DFT results

r2SCAN ΔSCF on HSE06 geometries gives a Si atom (bonded to 1 O at 1.69 Å, 1 N at 1.75 Å and 2 Si at 2.33 to 2.36 Å; bonded to the added O; 1.2 Å into the Si from the interface) at a regular Si-Si bond with added H and OH (charge 0; 1.0 Å into the Si from the interface) in a stack of nitrided SiO2 on Si(001) (remark: atoms' shifts narrowly missed their lab check; one small model of the interface; the frozen core made Si's shifts 12% too large in test molecules) a Si 2p core-level binding-energy shift ΔEB from the average peak position inside the pristine silicon of 1.54 eV.

HSE06 ΔSCF gives a Si atom (bonded to 3 O at 1.60 to 1.65 Å and 1 Si at 2.58 Å; 1.4 Å from the defect's centre; 3.4 Å into the amorphous SiO2 from the interface) at an O vacancy (charge 0; 3.1 Å into the amorphous SiO2 from the interface) in a stack of amorphous Hf0.5Zr0.5O2 on amorphous SiO2 (remark: atoms' shifts narrowly missed their lab check; one small model of the interface; the frozen core made Si's shifts 12% too large in test molecules) a ΔEB(Si 2p) relative to the same atom in the defect-free system of -0.58 eV.